Calculated properties

PBE0-D4//rev-vdW-DF2 gives gaseous Ag3(C5HF6N2)3 in the saturated vapor over solid Ag3(C5HF6N2)3 (C5HF6N2 has SMILES FC(F)(F)c1cc(C(F)(F)F)[n-]n1) (molecular crystal, space group P-1, 2 formula units per primitive cell, an ordered model of a disordered crystal) (remark: the same calculation in rev-vdW-DF2 missed its lab check on differences between like compounds; melting and decomposition are ignored; this method overstates metal-organics' vapor pressures, on average over tenfold; a very soft mode may overstate the entropy and pressure) a mole fraction (at the temperature where the vapor pressure is 1 Torr) of 1.